Q: What does r2SCAN give for Ti₂Rh₅Al (201) in Pbam, orthorhombic?
A: The surface energy is 2.3 J/m².

Q: What does HSE06 give for Ag2HgGeTe2S2 in C2?
A: The theoretical least direct gap is 0.86 eV.

Q: What does r2SCAN give for Hf₂Co₂Ga in Immm, orthorhombic?
A: The shear modulus is 62 GPa and the Young's modulus is 165 GPa.

Q: What does r2SCAN give for MoSi (103) in P4/nmm, tetragonal?
A: The surface energy is 2.6 J/m².

Q: What does HSE06 give for DyZnPO in R3̄m, rhombohedral?
A: The energy of formation is -2.0 eV per atom.

Q: What does HSE06 give for La₇MnTa₈O₈N₁₆ in P1, triclinic?
A: The volume is 13 Å³ per atom.

Task: estimate the RPBE result for the (101) surface of HfMnSi in Pnma (remark: on (101), O next to Hf, H to Hf and Mn).
Answer: barrier to splitting adsorbed H2O in RPBE 0.27 eV and transition-state energy for splitting H2O in RPBE -0.45 eV

Q: What does r2SCAN+rVV10 give for TaNb₅C₄ (001) in C2/m, monoclinic?
A: The surface energy is 3.1 J/m².

Task: estimate the r2SCAN+rVV10 result for K₃NbTe₄ in I4̄3m, cubic.
Answer: net moment 0.0 μB per atom

Task: estimate the r2SCAN result for Mn₂CoSn in Imm2, orthorhombic.
Answer: density 7.91 g/cm³, energy above competing phases 142 meV/atom, cohesive energy 3.64 eV/atom and states at Fermi level 0.56 per eV per atom

Q: What does r2SCAN+rVV10 give for La₃YO (111) in Pm3̄m, cubic?
A: The work function is 3.4 eV.

Q: What does r2SCAN give for GdCo₂B₂C in I4/mmm, tetragonal?
A: The energy of formation is -0.4 eV per atom.

Q: What does r2SCAN+rVV10 give for V₅S₈ in C2/m, monoclinic?
A: The bulk modulus is 75 GPa.

Q: What does r2SCAN+rVV10, against HSE06's band edges give for Pb on the Bi site (Pb_Bi) in Sr₄Bi₂O in I4mm, tetragonal?
A: The defect's deepest level, from the nearer band edge is 0.47 eV, the defect's acceptor level, above the valence-band top is 0.47 eV, the defect's classical barrier to capture is 0.57 eV and the peak energy of the acceptor's emission is 0.73 eV.

Q: What does r2SCAN give for Ag₂MgSiO₄ (123) in I4̄, tetragonal (remark: may be polar)?
A: The surface energy is 1.1 J/m².

Task: estimate the r2SCAN with the RPA's correction result for a neutral Si vacancy in V2SiC in P63/mmc.
Answer: energy of a vacancy of Si with the RPA's correction 1.15 eV